First-principles data

1. a-InGaZnO4 at a low density of 4.75 g/cm³, O atom (bonded to 2 Ga and 1 Zn; 2.70 Å from the defect) at interstitial H (charge -1; as H on metal; nearest metals Ga at 1.6 Å, Ga at 2.0 Å, Ga at 2.8 Å, Zn at 3.3 Å and In at 3.4 Å): LAK on r²SCAN geometries (remark: such values missed their lab check; a learned potential made the glass; usually not the lowest form at this charge) ¹⁷O quadrupole coupling C_Q (eQV_zz/h) 4.23 MHz
2. amorphous In-Ga-Zn-O (In:Ga:Zn = 2:1:1), O atom (bonded to 2 In and 1 Ga; 1.78 Å from the defect) at interstitial H (charge -1; as a hydroxyl; nearest metals Zn at 2.5 Å, Ga at 2.8 Å, In at 2.8 Å, In at 3.0 Å and In at 3.0 Å): HSE06 on r²SCAN geometries (remark: such values missed their lab check; a learned potential made the glass; it may ionize in a larger cell; metals trap two of the electrons, and in HSE06 such forms are almost never as stable as charge +1) ¹⁷O quadrupole coupling C_Q (eQV_zz/h) -4.28 MHz
3. amorphous In2O3, O atom (bonded to 4 In at 2.10 to 2.31 Å), defect-free, quenched sample 4: LAK on r²SCAN geometries (remark: such values missed their lab check; a learned potential made the glass) ¹⁷O quadrupole coupling C_Q (eQV_zz/h) -1.01 MHz
4. amorphous In-Ga oxide (In:Ga = 1:5), O atom (bonded to 3 Ga; 2.62 Å from the defect) at an O vacancy holding one H (charge +1; as H on metal; the missing O was bonded to 3 Ga; nearest metals Ga at 1.9 Å, Ga at 2.1 Å, Ga at 2.3 Å, In at 3.0 Å and Ga at 3.4 Å): LAK on r²SCAN geometries (remark: such values missed their lab check; a learned potential made the glass) ¹⁷O quadrupole coupling C_Q (eQV_zz/h) 6.51 MHz
5. amorphous In-Ga-Zn-O (In:Ga:Zn = 2:2:1), O atom (bonded to 2 In and 1 Ga; 2.97 Å from the defect) (the lower in coupling of 2 such) at interstitial H (charge -1; as H on metal; nearest metals In at 1.9 Å, In at 2.0 Å, In at 2.8 Å, In at 3.1 Å and In at 3.4 Å): LAK on r²SCAN geometries (remark: such values missed their lab check; a learned potential made the glass; usually not the lowest form at this charge) ¹⁷O quadrupole coupling C_Q (eQV_zz/h) 3.69 MHz
6. amorphous In-Ga-Zn-O (In:Ga:Zn = 5:1:3), O atom (bonded to 2 In and 1 Ga; to 3 In and 1 Ga without the defect; 2.78 Å from the defect) at interstitial H (charge -1; as a hydroxyl; nearest metals Ga at 2.4 Å, In at 2.4 Å, In at 2.7 Å, Ga at 2.9 Å and In at 2.9 Å): HSE06 on r²SCAN geometries (remark: such values missed their lab check; a learned potential made the glass; the structure isn't a minimum in HSE06; metals trap two of the electrons, and in HSE06 such forms are almost never as stable as charge +1; includes a lasting rearrangement of the glass) ¹⁷O quadrupole coupling C_Q (eQV_zz/h) 5.45 MHz
7. amorphous In-Ga-Zn-O (In:Ga:Zn = 1:4:1), O atom (bonded to 3 Ga; 4.00 Å from the defect) at interstitial H (charge +1; as a hydroxyl; nearest metals In at 2.5 Å, In at 2.7 Å, Ga at 3.0 Å, In at 3.2 Å and In at 3.3 Å): HSE06 on r²SCAN geometries (remark: such values missed their lab check; a learned potential made the glass) ¹⁷O quadrupole coupling C_Q (eQV_zz/h) 5.74 MHz
8. amorphous In-Ga-Zn-O (In:Ga:Zn = 1:1:2), O atom (bonded to 1 Ga and 2 Zn; 3.30 Å from the defect) at an O vacancy (charge 0; the missing O was bonded to 2 Ga and 1 Zn; nearest metals Ga at 1.5 Å, Ga at 1.8 Å, Ga at 3.2 Å, Zn at 3.3 Å and Zn at 3.4 Å): HSE06 on r²SCAN geometries (remark: such values missed their lab check; a learned potential made the glass; includes a lasting rearrangement of the glass) ¹⁷O quadrupole coupling C_Q (eQV_zz/h) 6.12 MHz